Computed values

According to DFT-HSE06, a vacant O site near the interface of the HfO₂/SiO₂ stack on the (110) face of Si (0.6 Å into the amorphous SiO2 from interface 2, the first interface of SiO2 with HfO2, at a site bonded to 2 Hf + 1 Si, Fermi level at the VBM of Si, against O2 molecules) (remark: one site in one model; not checked against measurements) has a ΔEf, charge state 0 of 5.83 eV.

At the rev-vdW-DF2 level, the reaction CH3N(CH2)CH2* → CH3N(CH)CH2* + H* on Al/Rh-terminated RhAl(110) shows a r(C···H) of the scissile bond in the transition structure of 1.76 Å, a ν‡ (magnitude of the imaginary frequency, fixed slab) of 755 1/cm, a Bader charge on the adsorbate in the transition state (net) of -1.15 e and a zero-point energy correction to the forward activation energy of -0.16 eV.

At the optB88-vdW//r2SCAN+rVV10 level, the reaction O-[C5H13O2Si]* + HfI4 → O-HfI3* + [C5H13O2Si]I at a full inhibitor layer of trimethoxy(propyl)silane (bound by Si(nPr)(OMe)3 + H* → SiC5H13O2* + CH4O; 2.8 per nm²) on a-SiO₂ with a surface OH coverage of 4.1 per nm² (1.45 nm² cell) (remark: not checked against measurements; one patch of a glass that a learned potential made; the separated products may be too high; the slab has a lower form) shows a reaction energy from the separated reactants to the separated products of 0.16 eV.

At the DFT-PBEsol level, polar orthorhombic (Pca21) ZrO₂ with Al on 3.12% of the cation sites and Ta on 3.12% of the cation sites (stress-free, one quasi-random Zr30AlTaO64 cell, uniform polarization reversal with the polar and spacer layers swapping roles) (remark: not checked against measurements) shows an energy of the switched state referenced to the as-built state, dopants staying on the same sites of -1.9 meV per formula unit and a ½ΔP on switching, c-axis component of 51.6 μC cm⁻².

At the r2SCAN+rVV10 level, AlCl3 adsorbed on amorphous Al2O3 with 7.2 F per nm² (coverage 0.90 per nm², intact) (remark: not checked against measurements; one small patch, and a learned potential made the glass; counts from the monomer, though the vapour can be largely dimers; the surface is metastable, as it has a lower form; a bond of the surface opens) shows a ΔE_ads (negative means binding) of -1.97 eV.

According to r2SCAN+rVV10, a free-standing (100) film of 8 cation layers cut from tetragonal (P42/nmc) HfO2 (indexed on a 3.6 × 3.6 × 5.2 Å cell, with 5 H2O taken up on each face per 37 Å² cell) (remark: not checked against measurements; it may have no barrier to the lower form; only metastable) has an avg. bond length of surface O (CN = 3) of 2.08 Å, a mean net Bader charge of surface O coordinated to 3 metal atoms of -1.31 e, an average bond length of surface OH bonded to 1 metal atom of 2.02 Å, an average Bader charge on surface OH species coordinated to 1 metal atom of -0.67 e, an average M–OH bond length for surface OH coordinated to 3 cations of 2.30 Å and a mean net Bader charge of OH bridging 3 cations at the surface of -0.70 e.

According to r2SCAN+rVV10, the reaction N-H* + SiMe3Cl → N-SiMe3* + HCl (SiMe3Cl = chlorotrimethylsilane) on amorphous Si3N4 with 4.3 NH2 and 4.3 NH per nm² (1.16 nm² cell) (remark: its edge-sharing tetrahedra may be unusually reactive; one patch of a glass that a learned potential made; the slab has a lower form) has a length of the new Si-N bond in the product of 1.72 Å.

According to r2SCAN+rVV10, the reaction InCp → In* + C5H5* (InCp = (cyclopentadienyl)indium) on clean (110) facet of Mo (1.12 nm² cell) (remark: not checked against measurements) has a ΔE, separated reactants → adsorbed products of -3.97 eV.

According to ωB97M-V without VV10//ωB97X-D3(BJ), gaseous SiF2(OH)2 (name: difluorodihydroxysilane) (remark: not checked against measurements) has a static isotropic electronic polarizability α_iso of 4.61 Å3.

At the scalar-relativistic PBE0 level, an isolated system of one neutral tin atom and one neutral antimony atom (lowest electronic state found, relative to the separate atoms) (remark: not checked against measurements) shows a V(r = 1.4 Å) of 50.94 eV, a V(r = 1.5 Å) of 33.30 eV, a V(r = 1.6 Å) of 21.50 eV, a V(r = 1.8 Å) of 8.006 eV, a V(r = 2 Å) of 1.719 eV and a V(r = 2.2 Å) of -1.009 eV.

According to ωB97M-V/C-PCM//B3LYP-D4, the H₃PO₄-assisted hydrolysis of the Si–Si bond in the silicon cluster model SiH₂(SiH₃)-SiH₃ in aqueous solution (3 further explicit waters, etchant at 1 mol/L, an alternative to the lowest path found, direct path with no adduct) (remark: this method missed its lab check) has a maximum Gibbs energy rise from the reactants or any minimum to a later transition state at 25 °C of 161.2 kJ/mol.

At the scalar-relativistic PBE0 level, an isolated system of one neutral carbon atom and one neutral osmium atom (lowest electronic state found, relative to the separate atoms) (remark: not checked against measurements; lacks spin-orbit coupling, which matters here) shows a V(r = 0.8 Å) of 122.7 eV, a V(r = 0.9 Å) of 67.82 eV, a V(r = 1 Å) of 36.22 eV, a V(r = 1.1 Å) of 17.61 eV, a V(r = 1.2 Å) of 6.413 eV and a V(r = 1.3 Å) of -0.170 eV.

According to LAK, NiCuSb₂ (space group P3̄m1, no. 164) (r2SCAN structure) has a Sharvin conductance per unit area through the (0001) plane of 0.536 ×10¹⁵ S/m², a Sharvin conductance per unit area through the (101̄0) plane of 0.664 ×10¹⁵ S/m², a Sharvin conductance per unit area through the (112̄0) plane of 0.672 ×10¹⁵ S/m² and a Sharvin conductance per unit area through the (101̄1) plane of 0.609 ×10¹⁵ S/m².

At the DFT-r2SCAN level, N diffusing along the (112̄1)[11̄00] STGB of hcp Ru (remark: this method missed its lab check) shows a segregation energy from the energetically most favorable site in bulk ruthenium (negative if exothermic) of -0.54 eV.

According to r2SCAN+rVV10, Ti_3 cluster adsorbed on Cu(111) (lowest flat-lying form) has a shortest Ti-Ti bond length in the cluster of 2.52 Å, a nearest-neighbor distance to a surface Cu atom of 2.46 Å, a Bader net charge on the supported cluster (positive = electron-deficient) of 1.91 e, a Hirshfeld-partitioned net spin moment on the supported cluster of 4.5 μB and an adhesion energy relative to the free cluster frozen in its supported geometry (positive = bound) of 8.02 eV.

According to LAK on r2SCAN geometries, an O atom (neighbours Zn at 2.02 Å (which has 3 O), Zn at 2.09 Å (4 O), In at 2.15 Å (5 O), In at 2.18 Å (6 O); 2.74 Å from the defect) at an O vacancy (charge +1; the missing O was bonded to 1 In and 3 Zn; nearest metals Zn at 1.6 Å, Zn at 1.9 Å, In at 2.5 Å, Zn at 3.2 Å and Zn at 3.5 Å) in amorphous 2:1:2 indium-gallium-zinc oxide (remark: not checked against measurements; a learned potential made the glass; this form is never the stable one in HSE06) has a ¹⁷O Fermi contact term of -36.2 MHz, a principal value of A(¹⁷O) with the smallest magnitude of -30.7 MHz, a principal ¹⁷O hyperfine coupling constant of intermediate magnitude of -30.9 MHz and a ¹⁷O hyperfine principal value (largest in magnitude) of -47.0 MHz.

At the PBE0-D3(BJ) level, the gas-phase reaction TeH(SiMe3) → Te + SiHMe3 (remark: not checked against measurements; spin-orbit coupling is treated only roughly) shows a 298 K reaction enthalpy of 179.7 kJ/mol and a ΔrS(298 K, 1 bar) of 106 J/(mol K).

At the DFT-HSE06 level, the Se vacancy in free-standing puckered monolayer SnSe (remark: such sites, shapes and spins missed their lab check) shows a total spin magnetisation (q = +2) of 0.0 μB, a total spin magnetisation (q = +1) of 1 μB, a total spin magnetisation (q = 0) of 0.0 μB, a total spin magnetisation (q = -1) of 1 μB and a total spin magnetisation (q = -2) of 0.0 μB.

At the r2SCAN+rVV10 level, aluminum-doped ZrO₂ in the polar Pca2_1 phase, Al on 6.25% of cation sites with compensating V_O on 1.56% of O sites (clamped to the polar phase's (001) plane at -3% biaxial strain, in its own lowest orientation, one quasi-random Zr30Al2O63 cell) (remark: not checked against measurements) shows an energy relative to the polar o-phase (Pca2_1) film of -54.1 meV per formula unit.

According to r2SCAN+rVV10, RuCp2 adsorbed on bare GaN(10-10) (coverage 1.01 per nm², intact) (remark: partly dissociated, with a bond stretched by over 18%) has a total Bader charge summed over the adsorbate atoms, net of nuclear charge of 0.22 e and a shift in the local vacuum level above the surface upon adsorption of -1.02 eV.

According to PBEsol + Boltzmann transport with a constant mean free path, La₃Cu₄P₄O₂ (space group I4/mmm, no. 139) (r2SCAN structure) (remark: not checked against measurements) has a Δρ⊥/ρ0 (orbital, averaged over three axes, Bλ = 100 T·nm) of 1.6 %, a Δρ⊥/ρ0 (orbital, averaged over three axes, Bλ = 1000 T·nm) of 50 %, an orbital Δρ/ρ (B ∥ I, three-axis average, Bℓ = 100 T nm) of 0.57 % and an orbital Δρ/ρ (B ∥ I, three-axis average, Bℓ = 1000 T nm) of 8.7 %.

According to HSE06 on r2SCAN geometries, an H atom (neighbours Ga at 1.68 Å (which has 4 O), Ga at 1.86 Å (3 O); nearest O at 2.48 and 2.60 Å) at an O vacancy holding one H (charge 0; as H on metal; the missing O was bonded to 3 Ga; nearest metals Ga at 1.5 Å, Ga at 1.8 Å, Ga at 2.1 Å, Ga at 3.2 Å and Ga at 3.7 Å) in amorphous gallium-zinc oxide (5:1 Ga:Zn) (remark: not checked against measurements; a learned potential made the glass; this form is never the stable one in HSE06) has a ¹H a_iso of 192 MHz, a ¹H hyperfine coupling tensor principal component (smallest in magnitude) of 184 MHz, a ¹H hyperfine coupling tensor principal component (intermediate in magnitude) of 188 MHz and a largest-magnitude eigenvalue of the ¹H hyperfine matrix of 204 MHz.

At the rev-vdW-DF2 level, the band of the bend of SiH bonded to four Si (2 modes per cell) at the reacting site after the step SnH4(g) → SnH3* + H* (at an adatom and the nearest rest atom (bare Si and bare Si)) on clean Si(111)-2×2 with adatoms (1.5 nm² cell) (remark: the product may have lower forms) shows an intensity-weighted harmonic frequency ΣI_iω_i/ΣI_i of 542 1/cm.

At the r2SCAN+rVV10 level, a loss peak (mostly the symmetric Ge-H stretch of GeH2 bonded to two Ge) in the infrared difference spectrum (after less before, reacting groups only, field normal to the surface, 20 cm-1 line width) of the step H* + H* → H2(g) (with both atoms from the first of two neighbouring top atoms that aren't dimerised (GeH-H and GeH-H); each site atom also has an outer H) on Ge(001)-(2×1):H surface (2.6 nm² cell) (remark: not checked against measurements; this method's intensities are noisy on Si and Ge, and weak ones by twofold or more; the product may have lower forms) shows a decrease in IR intensity per cell (single-line equivalent, matched by peak height) of 7.6 km/mol.